{"formula": "bcc Cd", "xc": "DFT-LDA", "remark": "doubtful: it includes the strain energy of another functional's geometry", "total energy relative to the hexagonal close-packed (A3) phase [meV per atom]": 87.62}
{"formula": "Pt", "xc": "GFN1-xTB (tight binding)", "total energy relative to the hexagonal close-packed (A3) phase [meV per atom]": 39.36}
{"formula": "bcc La", "xc": "PET-OMat-S (machine-learned potential)", "total energy relative to the hexagonal close-packed (A3) phase [meV per atom]": 107.9}
{"formula": "Ti", "sg": "Im-3m", "xc": "GFN1-xTB (tight binding)", "total energy relative to the hexagonal close-packed (A3) phase [meV per atom]": 132.4}